r2SCAN + Boltzmann transport with a constant mean free path predicts that beta-Mn-type Mo₃Al₂C (r2SCAN structure) (remark: this method missed its lab check) has a Hall carrier density at 295 K from the absolute value of the average Hall coefficient of 0.704 ×10²² cm⁻³ and a Hall mobility μH at 295 K per nanometer of mean free path of 3.72 cm²/Vs.
r2SCAN+rVV10 predicts that the clean Al(110) surface after uptake of 8.9 H atoms/nm² (0.90 nm² cell) (remark: a rebuilt layer, which a real surface needn't reach) has a mean Bader charge before the modification, lifted surface Al bonded to 5 H of the added atoms of -0.07 e, a mean Bader charge after the modification, lifted surface Al bonded to 5 H of the added atoms of 2.27 e, a mean length before the modification step of the back bonds to aluminum that remain intact, at a lifted surface aluminum atom bonded to 5 of the added hydrogen atoms of 2.821 Å and a ⟨d_Al–Al⟩ of intact back bonds on the modified surface (lifted surface Al bearing 5 added H) of 2.981 Å.
RPA+rSE@PBEsol//r2SCAN+rVV10 predicts that atomic O adsorbed on hydroxylated monoclinic HfO2(-111), with 2.3 terminal OH and 2.3 bridging OH per nm² (coverage 0.76 per nm²) (remark: not checked against measurements) has an adsorption energy, defined as E(adsorbate/surface) − E(surface) − E(free adsorbate) of -2.46 eV.
r2SCAN+rVV10 predicts that Cu/W(110) (single adatom, 1.5% biaxial compression) has a d_min(adatom–W) at the lowest-energy adsorption site of 2.50 Å, a zad − z_top(clean) at the lowest-energy site of 1.92 Å, a net atomic charge from Bader analysis at the most stable site of -0.21 e and an unsigned Hirshfeld spin moment of the adatom in its ground-state adsorption site of 0.00 μB.
RPBE on rescaled rev-vdW-DF2 geometries predicts that N in place of one Nb atom in the top plane of the Nb(110) surface (N relaxes off the site) (remark: the same calculation in rev-vdW-DF2 missed its lab check on pure metals) has an E_subst for N replacing Nb, with μ(N) = E(NH₃, gas) − (3/2)E(H₂, gas) and μ(Nb) = E(solid Nb) per atom of -0.12 eV and a segregation energy relative to the equivalent site 4.6 Å below the surface (negative if this site is favored) of -1.22 eV.
HSE06 ΔSCF on r2SCAN geometries gives the O atom (of those within 4 Å) whose 1s level changes most at an O vacancy holding one H (charge +1) in InGaZnO₄ (amorphous) (remark: not checked against measurements; a learned potential made the glass; some sites aren't minima in HSE06; some sites include a lasting rearrangement of the glass) a 1σ width of the O 1s core-level shift (CLS) distribution for 48 sites of 0.39 eV.
r2SCAN+rVV10//rev-vdW-DF2 predicts that CH₂OH* dissociation into CH₂* and OH* on the N/Ti-terminated TiN(100) surface (remark: not checked against measurements) has a surface reaction energy ΔE, each adsorbate in its own cell of -0.27 eV.
DFT (LDA) gives Sr:Hf₀.₅Zr₀.₅O₂ in the antipolar Pbca phase, 6.25 cation% Sr, with compensating V_O on 3.12% of O sites (stress-free, one quasi-random Hf15Zr15Sr2O62 cell) (remark: not checked against measurements) a ΔE relative to the polar Pca2_1 phase of -20.6 meV per formula unit.
DFT-HSE06 predicts that a rhodium-for-gallium substitution in GaN (net spin 0 μB at charge +2 and 1 μB at charge +1) (remark: such barriers missed their lab check, and real ones can be far lower) has a Marcus electron-capture barrier, q = +2 of 1.21 eV, a classical thermal barrier for hole capture from the 1D configuration-coordinate model, starting charge state +1 of 0.04 eV and an Eb (Marcus), hole capture, q = +1 of 0.03 eV.
r2SCAN ΔSCF on r2SCAN+rVV10 geometries predicts that a C atom (in C2H5; bonded to 2 H and C, and to 2 Ru of the surface) of reacted GaEt3 (split into C2H5Ga (on Ru) and 2 × C2H5 (on Ru)) on bare Ru(0001) slab (coverage 0.99 per nm²) (remark: its lab check passed, but had no case like this; other products may be lower) has a C 1s binding energy (referenced to the Fermi level, calibrated to one measured line) of 284.05 eV.
rev-vdW-DF2 predicts that the C(O)CH₂CHCHCHCH₂CH₂CH ring adsorbed on Cu(111) has an adsorbate net charge from Bader charge analysis of -0.75 e, an adsorption-induced work function shift Δφ for a surface area of 0.9 nm² per adsorbate of -1.07 eV and a top harmonic vibrational frequency of the adsorbed species of 2992 cm⁻¹.
PBEsol + Landauer transport predicts that the (557̄)/(1̄1̄3) asymmetric tilt interface between two fcc Rh grains in the Σ3 misorientation about [11̄0] (remark: the same calculation in r2SCAN missed its lab check) has a specific resistance of 0.362 fΩ m², a mean reflection coefficient for electrons arriving from the (557̄) grain of 43.9 %, a mean reflection coefficient for electrons arriving from the (1̄1̄3) grain of 46.8 % and a specific Landauer conductance (per unit area) of 1.250 ×10¹⁵ S/m².